Simulation summary

When ordered LaSb0.8P0.2 [R3m, rhombohedral] is calculated with r2SCAN+rVV10, the ρ_calc is 6.05 g/cc, the energy relative to competing phases is 21 meV per atom, the cohesive energy E_c is 5.15 eV/atom and the N(E_F) is 0.06 per eV per atom.
When Ca3LaGaSb4 [P-43n, cubic] is calculated with r2SCAN, the ρ_calc is 4.79 g/cc, the energy relative to competing phases is 17 meV per atom and the cohesive energy E_c is 3.67 eV/atom.
We ran r2SCAN on Sr4Mo4O11 [C2/m, monoclinic] and found that its ρ_calc is 6.08 g/cc, its cohesive energy E_c is 5.70 eV/atom and its N(E_F) is 0.144 per eV per atom.
When AgZn2InSe4 [Pmn21, orthorhombic] is calculated with r2SCAN+rVV10, the ρ_calc is 5.58 g/cc, the energy relative to competing phases is 13 meV per atom and the cohesive energy E_c is 3.15 eV/atom.
We ran r2SCAN on Na3MoN3 [Cc, monoclinic] and found that its ρ_calc is 3.18 g/cc and its cohesive energy E_c is 3.83 eV/atom.
When BaMo2O7 [P21/c] is calculated with r2SCAN, the ρ_calc is 5.11 g/cc, the energy relative to competing phases is 17 meV per atom and the cohesive energy E_c is 5.79 eV/atom.
When CrFe4SiB2 [I4/mcm, tetragonal] is calculated with r2SCAN, the ρ_calc is 6.83 g/cc, the cohesive energy E_c is 5.11 eV/atom and the N(E_F) is 0.579 per eV per atom.
We ran r2SCAN on elpasolite Rb2KScF6 [Fm-3m, cubic] and found that its ρ_calc is 3.34 g/cc and its cohesive energy E_c is 4.72 eV/atom.
We ran r2SCAN+rVV10 on CuNiCoSnS4 [P21/c, monoclinic] and found that its ρ_calc is 4.69 g/cc, its energy relative to competing phases is 98 meV per atom, its cohesive energy E_c is 4.13 eV/atom and its N(E_F) is 0.05 per eV per atom.
We ran r2SCAN on LiLaTc2O6 [R3, rhombohedral] and found that its ρ_calc is 6.22 g/cc and its cohesive energy E_c is 5.79 eV/atom.
When LaFeN2 [P3121, trigonal] is calculated with r2SCAN, the ρ_calc is 6.26 g/cc and the cohesive energy E_c is 5.56 eV/atom.
When PdHfO4 [P2/m] is calculated with r2SCAN, the ρ_calc is 8.38 g/cc and the cohesive energy E_c is 5.72 eV/atom.
When Ti3Nb2Sb [P-3c1, trigonal] is calculated with r2SCAN, the ρ_calc is 6.94 g/cc, the energy relative to competing phases is -11 meV per atom, the cohesive energy E_c is 5.22 eV/atom and the N(E_F) is 0.78 per eV per atom.
We ran r2SCAN on Fe5Pd [P4/mmm, tetragonal] and found that its ρ_calc is 8.63 g/cc, its energy relative to competing phases is 13 meV per atom, its cohesive energy E_c is 4.60 eV/atom and its N(E_F) is 0.70 per eV per atom.
When Mg5Fe3H20 [I-4, tetragonal] is calculated with PBEsol, the ρ_calc is 2.65 g/cc and the energy relative to competing phases is 19 meV per atom.
When Ga2C4N4(N2)(CN2)2 [Cmcm, orthorhombic] is calculated with r2SCAN+rVV10, the ρ_calc is 2.69 g/cc, the energy relative to competing phases is 166 meV per atom, the cohesive energy E_c is 5.58 eV/atom and the N(E_F) is 0.07 per eV per atom.
We ran r2SCAN on WCo4Pd5 [Cmmm, orthorhombic] and found that its ρ_calc is 11.78 g/cc, its energy relative to competing phases is 116 meV per atom, its cohesive energy E_c is 4.68 eV/atom and its N(E_F) is 0.77 per eV per atom.
When Sn3SiO5 [P21, monoclinic] is calculated with r2SCAN+rVV10, the ρ_calc is 5.32 g/cc, the energy relative to competing phases is 127 meV per atom and the cohesive energy E_c is 5.14 eV/atom.
We ran r2SCAN on V2FeIr [Immm, orthorhombic] and found that its ρ_calc is 11.14 g/cc, its energy relative to competing phases is 172 meV per atom, its cohesive energy E_c is 5.55 eV/atom and its N(E_F) is 0.90 per eV per atom.
We ran r2SCAN+rVV10 on Rh2ZrS5 [P-1] and found that its ρ_calc is 5.02 g/cc, its energy relative to competing phases is 103 meV per atom and its cohesive energy E_c is 5.10 eV/atom.
We ran r2SCAN+rVV10 on La2AlSe5 [P1, triclinic] and found that its ρ_calc is 5.53 g/cc, its energy relative to competing phases is 38 meV per atom and its cohesive energy E_c is 5.00 eV/atom.
We ran r2SCAN on Al6C3N2 [R-3m, rhombohedral] and found that its ρ_calc is 3.15 g/cc and its cohesive energy E_c is 5.58 eV/atom. In experiments on it, the density is 3.076 g/cm³ (X-ray density, X-ray diffraction).
When MnFe5B3 [P-1, triclinic] is calculated with r2SCAN, the ρ_calc is 7.28 g/cc, the energy relative to competing phases is 24 meV per atom, the cohesive energy E_c is 5.26 eV/atom and the N(E_F) is 0.45 per eV per atom.
When MnIrB [Amm2] is calculated with r2SCAN, the ρ_calc is 12.42 g/cc, the energy relative to competing phases is 34 meV per atom, the cohesive energy E_c is 5.92 eV/atom and the N(E_F) is 0.29 per eV per atom.